DFT results

Formula, Symmetry, System, Method, Remark, Result
tetragonal indium, No. 139, "body-centred tetragonal structure, in tension along [100], other stresses relaxed", DFT-r2SCAN, "not checked against measurements; in r2SCAN the structure is unstable, or nearly so, even before it's strained; so low a stress is rough, and there may be a later peak; the functionals may not fail in the same way; earlier instabilities weren't tested; the crystal gives way abruptly", engineering strain at the peak of the tensile stress–strain curve 2.5 %
pair of neutral He and Bi atoms in vacuum, -, "lab energies for Bi on stationary He, classical scattering off the repulsive wall of the lowest electronic state found", scalar-relativistic r2SCAN, not checked against measurements, stopping cross section due to elastic nuclear collisions at 5321 eV 397 eV Å²; stopping cross section due to elastic nuclear collisions at 15963 eV 608 eV Å²; stopping cross section due to elastic nuclear collisions at 53211 eV 856 eV Å²; stopping cross section due to elastic nuclear collisions at 159633 eV 1010 eV Å²
Cu, Fm-3m, "Al-P pair (Al on Cu's site and P on Cu's site), 108-site supercell, 3.65 Å apart, on lattice sites 3.57 Å apart, sharing 4 host neighbours", RPBE on rescaled r2SCAN geometries, the same calculation in r2SCAN missed its lab check on indium's pairs in Cu and Ag; may not be converged with the k-mesh, Eb (positive if bound) -0.004 eV
the reaction SiCl3CH3* → SiCl2CH3* + Cl* on Si-terminated CoSi2(111), -, -, r2SCAN+rVV10//rev-vdW-DF2, the same calculation in rev-vdW-DF2 missed its lab check, activation barrier relative to the adsorbed reactant 0.98 eV; ETS relative to the gas-phase reactant 0.55 eV
Sb-doped wurtzite GaN with Sb on 16.7% of cation sites, -, "zero stress, one Ga40Sb8N48 special quasirandom structure (SQS)", DFT-r2SCAN, "not checked against measurements; the gap is narrow, which makes responses unsure", "static dielectric constant in the c-plane, strain-clamped 18.34; static relative permittivity εr along c at constant strain 19.38"
gas-phase reaction CoCp(CO)2 → CoCp(CO) + CO, -, -, RPBE//PBE0-D3(BJ), the same calculation in ωB97M-V missed its lab check, reaction enthalpy at 298 K 179.3 kJ/mol
Ir(PF3)* fragmentation yielding Ir* and PF3* on IrSi(011) with Si as the terminating layer (crystal axes b < a < c), -, -, RPBE//rev-vdW-DF2, this method puts whole depositions too far uphill, "reaction energy relative to isolated adsorbed species, without coadsorbate interactions 1.01 eV"
bare Mo(110), -, "C atom (bonded to 2 H and 2 C; one of 2 alike) of intact adsorbed tricarbonyl(1,3-cyclohexadiene)ruthenium, coverage 0.89 per nm²", r2SCAN+rVV10, -, shortest C–H bond length 1.09 angstrom; largest bonded C–H distance 1.10 angstrom; length of the shortest carbon–carbon bond 1.51 angstrom; longest C–C bond length 1.53 angstrom; height z (z = 0 at the top heavy atom of the adsorbate-free surface) 4.6 angstrom
tetragonal copper dialuminide, No. 140, "free-standing (101) nanofilm (thickness 0.37 nm), 6-atomic-layer slab, both surfaces Al-terminated, unrelaxed spacing of 0.34 Å to the subsurface Cu layer, T = 300 K, transport along [010]", RPBE on rescaled r2SCAN geometries, not checked against measurements, ballistic electrical conductance per unit width with a rigid -0.2 eV shift of the Fermi level 4.92 G₀/nm; ballistic electrical conductance per unit width with a rigid -0.1 eV shift of the Fermi level 4.58 G₀/nm; ballistic electrical conductance per unit width with a rigid +0.1 eV shift of the Fermi level 4.24 G₀/nm; ballistic electrical conductance per unit width with a rigid +0.2 eV shift of the Fermi level 3.86 G₀/nm
bare TiN(100), -, "inhibitor layer of pyridine (bound by pyridine → C5H4N* + ½ H2), 1.78 nm² cell", r2SCAN+rVV10, this method missed its lab check on layers' densities and losses; its electronic state is in doubt, "ΔE_rxn per added molecule, 0 → 0.6 nm⁻² -0.80 eV; ΔE_rxn per added molecule, 0.6 → 1.1 nm⁻² -0.87 eV; ΔE_rxn per added molecule, 1.1 → 1.7 nm⁻² -0.84 eV; ΔE_rxn per added molecule, 1.7 → 2.2 nm⁻² -0.87 eV; ΔE_rxn per added molecule, 2.2 → 2.8 nm⁻² -0.84 eV; ΔE_rxn per added molecule, 2.8 → 3.4 nm⁻² -0.87 eV"
TiSi2, Fddd, "C54 structure, axes b < a < c, in compression along [001], other stresses relaxed", DFT-r2SCAN, past the first instability in r2SCAN, [100] lateral strain at a longitudinal compressive strain of 16% 2.8 %; [100] lateral strain at a longitudinal compressive strain of 16.6% 3.1 %; [100] lateral strain at a longitudinal compressive strain of 18% 3.9 %
gas-phase dissociation Ta(NEt)I3⁻ → TaI3⁻ + NEt, -, -, ωB97M-V//ωB97X-D3(BJ), not checked against measurements; the double hybrid and the other functionals disagree, 0 K dissociation energy 5.96 eV
interstitial oxygen in amorphous indium gallium zinc oxide (In:Ga:Zn = 10:1:1), -, "at a site where it rests at charge 0 as a peroxide ion, with O bonded to In at 2.24 Å, Ga at 2.26 Å, In at 2.27 Å, and O bonded to In at 2.14 Å, In at 2.29 Å, Fermi level at the conduction band minimum, against ½O2", DFT-r2SCAN, "a learned potential made the glass; not checked against measurements, and a related check on crystals missed; one site in one model", E_f (q = 0) 0.67 eV; E_f (q = -2) 0.07 eV
Nb6Zn7, R-3m, -, optB88-vdW//rev-vdW-DF2, not checked against measurements, harmonic formation enthalpy at 298 K -0.125 eV/atom
4H-SiC, P63mc, "Mg on Si's site, 4H polytype, charge -2, C3v symmetry, local vibrational mode: the highest of 4, mostly of atoms other than the defect's Mg, 2-fold degenerate", DFT-r2SCAN, may lie within the host's longitudinal optical band, harmonic vibrational wavenumber 968 cm-1
dissociative attachment of a free electron to an isolated LuI molecule producing Lu and I⁻, -, -, CCSD(T)//ωB97X-D3(BJ), not checked against measurements; an atom's spin-orbit lowering may be too small, 0 K thermochemical threshold energy 1.07 eV